Computed values

Calculations on the (11-20) surface of MgZnO2 (space group P3m1) (8.2 Å film) with PBE+D3 (remark: doubtful: it includes the strain energy of another functional's geometry) yield a surface energy of 1.57 J/m².
Calculations on the (11-20) surface of Zr2CN (space group R-3m) (8.2 Å film) with MACE-MPA-0 (machine-learned potential) yield a surface energy of 2.87 J/m².